First-principles data

rhombohedral magnesium orthotellurate (Mg₃TeO₆) [R-3, #148] by HSE06, with r2SCAN's spin-orbit correction => calculated band gap in the photodiode 5.11 eV
orthorhombic Fe1 Pt5 [Cmmm, #65] by r2SCAN meta-GGA => net magnetic moment 0.88 μB per atom
monoclinic ordered GaSe₀.₇₅S₀.₂₅ [P2₁/m, #11] by HSE06 hybrid DFT => calculated least direct gap 2.01 eV
orthorhombic Al1 Si3 Ti2 [Amm2, #38] by r2SCAN+rVV10 => bulk modulus 135 GPa
rhombohedral thorium(IV) nitride (Th₃N₄) [R-3m, #166] by r2SCAN meta-GGA => lattice thermal conductivity in its best direction at 300 K by the Boltzmann equation in r2SCAN 5.95 W/(m K)
monoclinic Bi1 Ga1 Se3 [P2₁/m, #11] by r2SCAN+rVV10 => volume 29.0 Å³ per atom
Tm3Ru2Ge3 [Cmcm] by DFT (PBEsol) => formation energy -0.82 eV per atom
Zr3Al3C [Fd-3m] by r2SCAN meta-GGA => shear modulus 84 GPa, Young's modulus 209 GPa